Q: What does r2SCAN meta-GGA give for La2Pd4SbSn3 (P-4m2)?
A: The states at the Fermi level per eV per atom of its element (Sb 5p) is 0.35.

Q: What does r2SCAN meta-GGA give for Cs2YCd3F12 (R-3m)?
A: The width of hyperbolic range is 0.57 eV and the mean interband ε2 from 800 to 2500 nm is 0.70.

Task: estimate the HSE06 hybrid DFT result for Ca3Cl8In2 (C2/m).
Answer: calculated band gap 4.73 eV

Task: estimate the r2SCAN+rVV10 result for Cl6InSrTl (P-31c).
Answer: calculated least direct gap 3.65 eV and calculated band gap with spin-orbit coupling 3.56 eV

Q: What does r2SCAN+rVV10 give for C14H8ClCuN5O4 (Cc)?
A: The bulk modulus is 17 GPa.

Q: What does r2SCAN meta-GGA give for MgPt4 (Imma)?
A: The resistivity times mean free path along worst axis is 17.8 ×10⁻¹⁶ Ω m².

Q: What does r2SCAN meta-GGA give for BrKO4 (Pnma)?
A: The mean electron mass is 0.84 electron masses.

Q: What does r2SCAN meta-GGA give for CuFe2NNi (P4/mmm)?
A: The electrons per atom (filled shells, N 2p) is 4.4 and the band centre from the Fermi level (filled shells, N 2p) is -6.85 eV.